aqueous-phase silicon–nitrogen bond hydrolysis assisted by H3PO4 in silicon nitride modeled as the Si(NH2)3-NHSiH3 cluster, 3 additional explicit H₂O, etchant at 1 mol L⁻¹, associative reaction path | PBE0-D3(BJ)/SMD//B3LYP-D4 (remark: this method missed its lab check; in ωB97M-V/SMD it lies below a neighboring minimum, so is no barrier from that side) | ΔG‡ for H transfer via TS3 measured from the separated reactants at 25 °C: -53.9 kJ/mol
the aqueous cleavage of the Ta-O bond of TaO(OH)2-OTaO(OH)2 (a cluster model of Ta2O5) by acetic acid, 3 further explicit waters, etchant at 1 mol/L, a path on which the metal first binds the new group | PBE0-D3(BJ)/SMD//B3LYP-D4 (remark: this method missed its lab check; in ωB97M-V/SMD it lies below a neighboring minimum, so is no barrier from that side; includes the metal's uptake of water; the metal may hold too few waters; forms with a further bridge, which can be much lower, were left out) | ΔG‡ for H transfer via TS3 measured from the separated reactants at 25 °C: -42.7 kJ/mol
wet etching of the Si-N bond of Si(NH2)2-NH in ring cluster Si(NH2)2NH(SiH2NH)3 (silicon nitride model) by water, associative pathway in pure water, 3 extra explicit H2O | ωB97M-V/SMD//B3LYP-D4 (remark: this method missed its lab check; in ωB97M-V/SMD it lies below a neighboring minimum, so is no barrier from that side) | ΔG‡ for H transfer via TS3 measured from the separated reactants at 25 °C: 40.6 kJ/mol
the aqueous cleavage of the Si-N bond of Si(NH2)3-NHBH2 (a cluster model of SiBN) by water (helped by H3PO4), 3 further explicit waters, etchant at 1 mol/L, associative path | ωB97M-V/SMD//B3LYP-D4 (remark: this method missed its lab check; in ωB97M-V/SMD it lies below a neighboring minimum, so is no barrier from that side) | ΔG‡ for H transfer via TS3 measured from the separated reactants at 25 °C: -53.5 kJ/mol
HF2⁻-induced splitting of the Nb–N bond in the oxidized niobium nitride surface model NbO(OH)2-NHNbO(OH)2 under aqueous conditions, plus 3 explicit H2O, etchant conc. 1 M, route beginning with attachment of the incoming group to the metal | r2SCAN-D4/SMD//B3LYP-D4 (remark: this method missed its lab check; the vibrations don't confirm a saddle; includes the metal's uptake of water; the metal may hold too few waters; forms with a further bridge, which can be much lower, were left out) | relative Gibbs energy of TS3 (Nb-N scission, 25 °C, separated reactants = 0): -102.4 kJ/mol